r²SCAN+U predicts that the (100) surface of monoclinic F$_8$Mn$_3$Tl$_2$ (space group C2/m, No. 12) has a surface energy of 0.09 J/m2.
DFT (r2SCAN) gives monoclinic O$_2$SnZn (space group C2/m, No. 12) a density of 5.87 g/cm³, an energy above competing phases of 128 meV/atom and a cohesive energy of 3.99 eV/atom.
hybrid DFT (HSE06) gives tetragonal CdMgO$_2$ (space group I$\bar{4}$2d, No. 122) a calculated least direct gap of 2.65 eV.
DFT (r2SCAN) predicts that the (110) surface of LaZn3Ge (space group Cmcm) has a surface energy of 1.07 J/m2.